Simulation summary

Calculations on La₃AuCu₂ [P4/mmm, No. 123] (on the lattice of La3AuZn2) with r2SCAN meta-GGA yield an isotropically averaged Drude plasma energy of 4.963 eV, an ωp (basal plane) of 5.118 eV, an unscreened plasma frequency along c of 4.640 eV, a (ρλ)_avg over directions of 11.95 10⁻¹⁶ Ω m², an in-plane ρ0 × λ (⊥ c) of 11.33 10⁻¹⁶ Ω m² and an out-of-plane (c-axis) ρλ product of 13.42 10⁻¹⁶ Ω m².

With DFT (PBEsol), we obtain for La3AlO [Pm-3m] (on the lattice of La3SnO) an isotropically averaged Drude plasma energy of 4.021 eV and a (ρλ)_avg over directions of 16.98 10⁻¹⁶ Ω m².